At the DFT-PBEsol level, CrMn2Ta2Ti in C2/m, #12 (in the Ta2CrMn2Co lattice) shows a near-Fermi-level density of states (DOS, window half-width ≈ 0.2 eV) of 1.003 states/eV per atom.
At the MACE-MPA-0 (machine-learned potential) level, BFe6GeSi in P-6, #174 shows a polycrystalline shear modulus in the Voigt-Reuss-Hill approximation of 80.62 GPa, a Young's modulus (Voigt–Reuss–Hill average) of 210.9 GPa, a highest Γ-point phonon frequency of the simulation cell of 490.8 1/cm, a ΔE_mix vs. P-62m Fe6BGe2 and P-62m Fe6BSi2 of -4.572 meV/atom, a Poisson's ratio (Voigt–Reuss–Hill average) of 0.308 and a longitudinal wave velocity of the polycrystalline aggregate of 6.176 km s⁻¹.
At the DFT-PBEsol level, SrNb2O6 in P-31m shows a me* of 1.49 m₀.
According to rVV10, BrCoI3Zn in P1, #1 has an E_form of -0.66 eV atom⁻¹.
At the r²SCAN+D4 level, Cu2LaLuO2Se2 in P4mm, #99 ((100) in-plane biaxial strain of +2%) (remark: without LO-TO splitting) shows a top zone-centre optical mode of 496 1/cm.
At the DFT (LDA) level, Hf2V3Pt in R-3m (+1.5% uniaxial strain along [0001], other dimensions held) shows a near-Fermi-level density of states (DOS, window half-width ≈ 0.2 eV) of 0.838 states/eV per atom.
According to SCAN, AgPd2Sn in P4/mmm, #123 has a near-Fermi-level density of states (DOS, window half-width ≈ 0.2 eV) of 0.431 states/eV per atom.
At the WC level, Cu2GaIn3 in P-4m2 shows a mean atomic volume of 19.4 Å³/atom.
According to DFT-r2SCAN, Be2Mg2SeTe3 in R3m has a volumetric mass density of 4.183 g/cm³, an average nearest-neighbor distance of 2.479 Å, a lattice constant a of 4.175 Å, a lattice parameter c of 41.69 Å and an average of the 4 shortest interatomic distances from the Be site of 2.484 Å.
According to DFT-PBEsol, YPd7 in Fm-3m has a lowest zone-centre optic mode frequency (negative when imaginary) of 95.86 1/cm, an electron-phonon coupling constant λ of 0.193 and an electronic mean free path ℓ at 300 K of 11.76 nm.
According to DFT (LDA), H6K2Sn in P-3m1, #164 (remark: doubtful) has a one-third of the trace of the high-frequency dielectric tensor of 4.170 and a static refractive index n(0) averaged over directions of 2.042.
At the DFT-PBEsol level, Cs3PS3 in R3m (+1.5% uniaxial strain along [1-100], other dimensions held) shows a static dielectric constant κ of 9.7.